1. orthorhombic HfZr2Ti5N4 (No. 38): r²SCAN (remark: doubtful: it includes the strain energy of another functional's geometry) energy of mixing ΔE_mix (reference states: Zr3Ti5N4 and Hf3Ti5N4, both in space group Amm2) 0.556 meV atom⁻¹